Calculated properties

At the GGA-PBEsol level, Ta5Cu3 (P4/mmm) shows an atomic volume of 15.4 Å^3/atom. According to N12, MgAg2MnO4 (P2/m) (-2.25% biaxial strain in the (001) plane, other dimensions held) (remark: doubtful: the gap is so narrow that the bands may be crossed or inverted) has a calculated band gap of 0.13 eV. At the GGA-PBEsol level, CuHgAlTe3 (Cm) shows a bulk elastic modulus of 51 GPa. According to r2SCAN+D3(BJ), monoclinic MoReS2Te2 (Cm, No. 8) ([001]–[010] shear strain: +3.6%) has a density of electronic states g(E) within roughly 0.4 eV on either side of the Fermi level of 0.236 states/eV per atom, a strain energy of 5.673 meV/atom and a tangential stress of 2.336 GPa. At the LDA level, hexagonal Ni5Cu (P-6m2, No. 187) (ε_biax = +0.75% in the (0001) plane) shows a total magnetic moment per atom of 0.44 μB/atom. At the vdW-DF level, tetragonal ordered Ga0.2Al0.8As (I-4m2, No. 119) (uniaxial strain ε = +1% along [110]) shows a calculated band gap of 1.66 eV. At the r²SCAN level, NaFeH3 (P63/mmc) (spins 90° spiral) shows a total magnetic moment per atom of 0.00 μB/atom. At the SCAN level, antiperovskite FeCo3N shows a total magnetic moment per atom of 1.59 μB/atom. At the r²SCAN level, orthorhombic Hg6S2SeTe3 (Pmmm, No. 47) shows an atomic volume of 25.2 Å^3/atom. According to HSEsol, C10H12P2O4 (P-1) (at 0.5 GPa) has a calculated minimum vertical band gap of 4.626 eV. At the HSE06 level, tetragonal ordered Cd0.25Zn0.75Te (I-42m, No. 121) shows a calculated band gap of 1.93 eV. According to SOGGA, NbMn3Ga2C2 (P3m1) (spins ferromagnetic) (remark: doubtful: it includes the strain energy of another functional's geometry) has a formation energy of -0.28 eV/atom.